| Compound | Symmetry | Case | Functional | Remark | Result |
|---|---|---|---|---|---|
| non-crystalline Si₃N₄ with 4.3 F and 4.3 NH terminations per nm² | - | Ga atom (bonded to 3 C, and to N of the surface) of intact adsorbed GaMe3, adsorbed at an areal density of 0.86/nm² | HSE06 ΔSCF on r2SCAN+rVV10 geometries | not checked against measurements; one small patch, and a learned potential made the glass; the surface is metastable, as it has a lower form | Ga 2p3/2 XPS chemical shift vs. Ga bonded to 3 C in gas-phase TMGa -2.21 eV |
| Ge dangling bond back-bonded to two Ge and one O near the Al₂O₃/Ge(001) interface | - | 0.9 Å into the Ge from interface 1, the upper (001) face of Ge against Al2O3, total charge 0, reaction: Ge• + HCl → Ge-Cl + H | LC-ωPBE + transition-state theory with a kT/h prefactor | one path at one site in one model; the released atom ends up bonded, not free; not checked against measurements | order of magnitude, log10(k/s⁻¹), of the forward rate with zero-point vibrational energy correction at 125 °C 9.6; order of magnitude, log10(k/s⁻¹), of the forward rate with zero-point vibrational energy correction at 400 °C 11.2; log10 of the ZPE-corrected reverse rate constant in s⁻¹ at 125 °C -2.2; log10 of the ZPE-corrected reverse rate constant in s⁻¹ at 400 °C 4.2 |
| pristine RuAl(110) | - | ordered monolayer of the alkyne C6H10 (R-C≡CH → RCC* + ½ H2, R = butyl) | BEEF-vdW on rev-vdW-DF2 geometries | this kind of calculation missed its lab check; r2SCAN+rVV10's magnetism here may be an artefact | grafting density σ with minimum energy per molecule (σ = 3.19, 3.99 or 5.32) 3.99 molecules/nm² |
| GaAs(100)-(2×2) surface whose top layer is As dimers, each with one H | - | etch step *Ga + *AsH + HCl(g) + H2O(g) → *Ga-Cl + *AsH-H + H2O(g) (HCl splitting its H-Cl bond over Ga and AsH, with H2O as the proton's relay), A = 1.28 nm² per surface cell | HSE06-D3(BJ)//r2SCAN+rVV10 | not checked against measurements | activation energy Ea, referenced to the adsorbed state 0.95 eV; relative energy of the transition state, with the separated reactants as zero 0.16 eV; reverse reaction barrier with the products still adsorbed 1.07 eV |
| HfZrO4 | Pc | F on O's site next to Y on Zr's site, polar orthorhombic phase, Hf and Zr in alternate (001) planes, charge -2, on the O site with 2 Zr at 2.04 to 2.16 Å and 1 Hf at 2.13 Å | r²SCAN | - | average partial charge from Bader analysis of 2 oxygen atoms 2.3 Å away from the defect center -1.34 e; average partial charge from Bader analysis of 3 oxygen atoms 2.8 Å away from the defect center -1.36 e; q_Bader(Zr) for one atom 2.9 Å from the defect center 2.23 e; average partial charge from Bader analysis of 2 oxygen atoms 3.0 Å away from the defect center -1.33 e; q_Bader(Hf) for one atom 3.0 Å from the defect center 2.65 e; q_Bader(Hf) for one atom 3.2 Å from the defect center 2.65 e |
| Ti2N | P42/mnm | Y migration by the vacancy mechanism, on Ti's site, paired with a vacancy of Ti | r²SCAN | - | magnetic moment of Y in the lowest-energy state 0 μB; defect relaxation volume in the ground state 7.2 Å3; shortest Y-N distance in the lowest-energy state 2.19 Å |
| low quartz (silica) | - | nearest-neighbor S_O–Al_Si pair, charge +2, spin 1/2, about C1 symmetry, nucleus: O with 1 Si at 1.61 Å and 1 Al at 1.68 Å, 2.82 Å from the atom with the most spin | r2SCAN on HSE06 geometries | - | ¹⁷O quadrupolar coupling constant CQ -3.82 MHz; site spin magnetisation (Voronoi-cell integration) 0.041 electrons |
| amorphous In-Ga oxide (In:Ga = 1:5) | - | O atom (bonded to 3 Ga; 3.77 Å from the defect) at interstitial H (charge -1; as H on metal; nearest metals Ga at 1.5 Å, In at 2.5 Å, Ga at 2.8 Å, Ga at 2.9 Å and Ga at 3.2 Å) | LAK on r2SCAN geometries | such values missed their lab check; a learned potential made the glass; usually not the lowest form at this charge | C_Q (e²qQ/h) of ¹⁷O 5.33 MHz |
| amorphous indium gallium zinc oxide with an atomic ratio of In:Ga:Zn = 1:4:1 | - | O atom (bonded to 1 In and 3 Ga; 2.92 Å from the defect) at an O vacancy holding two H (charge +2; as one H on metal and a hydroxyl; the missing O was bonded to 1 In, 1 Ga and 1 Zn; nearest metals Ga at 2.0 Å, In at 2.2 Å, Zn at 2.2 Å, Ga at 3.2 Å and Ga at 3.8 Å) | LAK on r2SCAN geometries | such values missed their lab check; a learned potential made the glass | C_Q (e²qQ/h) of ¹⁷O 2.17 MHz |
| Ag diffusion along the (10-11)[1-210] symmetric tilt grain boundary in hcp Ru | - | - | GGA-PBEsol | the same calculation in r2SCAN missed its lab check | activation energy Q for diffusion parallel to [12̄10], incl. any defect formation 3.86 eV; activation energy Q for diffusion parallel to [101̄2̄], incl. any defect formation 4.52 eV; change in diffusion activation energy from bulk to boundary (direction of lowest activation energy) -1.25 eV; Qgb,min − Q_bulk + E_seg -1.54 eV |
| the gas-phase reaction Ru(C2H5)Cp(CO)2 + Si(CH3)(OSiH3)3 → Ru(CH3)Cp(CO)2 + Si(OSiH3)3(CH2CH3) | - | second reactant: a molecular model of a methyl; surface modeled: a low-k organosilicate | ωB97X-D3(BJ) | - | r(Ru–C) for the bond formed in the first product 2.12 Å; Mayer bond order of the new Ru-C bond in the first product 0.94; Hirshfeld charge of Ru in the first product 0.33 e; r(Si–C) for the bond formed in the second product 1.84 Å; Mayer bond order of the new Si-C bond in the second product 1.16; reaction-site Si charge in product 2 (Hirshfeld partitioning) 0.56 e |
| HfF₄(100) facet | - | ligand transfer F* + AlH(CH3)2 → H* + AlF(CH3)2, which hands H to a top Hf atom (originally bonded to 6 F), A = 1.52 nm² per surface cell | HSE06-D3(BJ)//r2SCAN+rVV10 | not checked against measurements | E_ads of the reactant prior to reaction (more negative = stronger binding) -1.85 eV; energy change of reaction, separated reactants to products after desorption 0.41 eV; energy of reaction from the isolated reactants to the adsorbed products, without desorption -1.56 eV; energy change on desorption of the gaseous product 1.97 eV |
| excess sulfur atom in a-TiSi | - | one cell, highest-energy saddle of the lowest-barrier percolating path, nearby atoms: Si 2.20 Å, Ti 2.25 Å, Ti 2.32 Å, Ti 2.33 Å, ZPE omitted | PBEsol on rescaled r2SCAN geometries | not checked against measurements; one hop may have a higher saddle; an unconverged hop may be higher; for H in metallic glasses such barriers are mostly above the measured ones; a learned potential made the glass | activation energy for permeation per atom relative to triplet S₂ gas 0.33 eV |
| hydroxyl-covered m-HfO₂(1̄11) with terminal OH at 2.3/nm², bridging OH at 2.3/nm² and H₂O at 2.3/nm² | - | O atom (bonded to H and C; accepting an H bond from O, donating 2 H bonds to O) of intact adsorbed acetylacetone (enol), adsorbed at an areal density of 0.76/nm² | HSE06 ΔSCF on r2SCAN+rVV10 geometries | its lab check passed, but had no case like this; at best metastable, as a reacted form is lower | BE(O 1s) relative to E_vac of the surface prior to adsorption (single-line experimental calibration) 539.20 eV; O 1s CLS relative to the substrate component 4.47 eV |
| reaction Cu(hfac)(cod)* + H* → Cu(cod)* + Hhfac* on Al/Cu-terminated θ-CuAl2(101) | - | Hhfac: hexafluoroacetylacetone (enol), cod: 1,5-cyclooctadiene, hfac: hexafluoroacetylacetonate | rev-vdW-DF2 | the saddle is only one stage's, and another may be higher; a lower path, on which other bonds change too, may exist; a much lower path may exist; DFT didn't follow the whole path | length of the breaking Cu-C bond in the transition state 2.12 Å; r(O···H) of the newly forming bond in the transition structure 1.34 Å; transition-state imaginary-mode wavenumber with immobile slab atoms, sign dropped 1432 cm⁻¹; net QTAIM charge on the adsorbate in the transition state -2.93 e; ZPE(TS) − ZPE(reactant state) -0.14 eV |
| diffusion of the interstitial C along the Σ5 (310)[001] symmetric tilt grain boundary in fluorite CoSi2 | - | - | RPBE | not checked against measurements; the defect's lowest form includes an antisite, and might come apart; some host atoms leave their sites in the lowest form | segregation energy relative to the same defect in bulk CoSi₂ (negative = favourable) -1.20 eV |
| MnP-type NiSi (101) twin boundary with Mo in place of Ni | - | solute coverage 1.98 atoms/nm² | GGA-PBEsol | a lower structure may exist; the solute changed the boundary's structure; the functionals differ on the solute's moment | magnetic moment of the Mo impurity 0.00 μB |
| MoO₂Cl₂* → MoOCl₂* + O* over Si-terminated Mo₃Si(110) in the presence of 7.4 CH₃ per nm² | - | lateral cell area: 1.35 nm² | harmonic transition-state theory on rev-vdW-DF2 | this method missed its lab check on clean surfaces' barriers; the surface itself rearranges; the layer rearranges into a higher form than its reference, and a lower one may exist; the layer has a lower arrangement that the search missed; the barrier may be far too high, as the path may not begin at the reactant's lowest pose; the barrier may be far too high, as the top wasn't joined to the reactant; no saddle, as the path falls straight to the products; may be too fast, as any rise to the separated fragments isn't counted | log10(k1/s⁻¹), forward step, T = 200 °C 4.6; log10(k1/s⁻¹), forward step, T = 300 °C 6.0; log10(k1/s⁻¹), forward step, T = 400 °C 6.9 |
| C54 TiSi₂(001)/bcc Ta(110) coincidence interface with Sb at a substitutional Si site | - | area per solute atom 1.18 nm², surface unit cell ratio 6:15, rotation angle 10.7°, Ta strain 1.6% and 0.2%, axis convention a < b < c | r²SCAN | this method missed its lab check; an idealized interface, with no sites tried inside the Ta; the conductor would break within itself first | Rice-Wang change in work of separation per solute atom, solute on the Ta fracture surface (negative if embrittling) -1.34 eV; W_sep(segregated) − W_sep(clean), solute on the Ta free surface -0.18 J m-2 |
| amorphous Al2O3 with 7.2 OH per nm² | - | band of the O-H stretch of hydrogen-bonded OH bonded to two Al (the higher in wavenumber of 2 such; one mode per cell) at the reacting site before the step O-H* + HfCl4 → O-HfCl3* + HCl, 1.1 nm² cell | rev-vdW-DF2 | not checked against measurements; one small patch, and a learned potential made the glass; other bonds also changed, which the equation doesn't show | out-of-plane IR intensity per cell 75 km/mol |
| rutile titanium dioxide | P4₂/mnm | nearest-neighbor F_O–Al_Ti pair, charge +1, spin 1/2, about C1 symmetry, nucleus: O with 3 Ti at 1.90 to 2.01 Å, 2.79 Å from the atom with the most spin, mean of 2 alike | HSE | - | smallest-magnitude principal value of the ¹⁷O hyperfine tensor -0.83 MHz; intermediate-magnitude principal value of the ¹⁷O hyperfine tensor -1.08 MHz; oxygen-17 hyperfine interaction tensor eigenvalue farthest from zero -12.2 MHz; core-polarization contribution to the ¹⁷O isotropic hyperfine coupling constant 3.01 MHz |
| tetragonal hafnium silicate (HfSiO₄) | I4₁/amd | diffusion of interstitial As, path: the lowest for long-range travel, charge +3 | r²SCAN | not checked against measurements | migration barrier 1.48 eV |
| diffusion of the pair of substitutional Sn and a vacancy on Si sites along the Σ11 (113)[1-10] symmetric tilt grain boundary in fluorite NiSi2 | - | - | RPBE | not checked against measurements | [11̄0] migration barrier 1.86 eV; [332̄] migration barrier 2.70 eV; lowest-direction migration energy relative to bulk 0.56 eV; migration barrier in the easiest direction minus the bulk's, plus the segregation energy -0.96 eV |
| reaction HBr* → Br* + H* on Si-terminated tetragonal WSi₂(112) precovered with 6.4 Br per nm² | - | lateral cell area: 1.24 nm² | r2SCAN+rVV10//rev-vdW-DF2 | the same calculation in rev-vdW-DF2 missed its lab check on clean surfaces' barriers; the layer has a lower arrangement that the search missed; the surface itself rearranges | apparent activation energy relative to the gas-phase reactant 0.27 eV; TS energy shift, covered minus clean surface, gas-referenced 0.57 eV |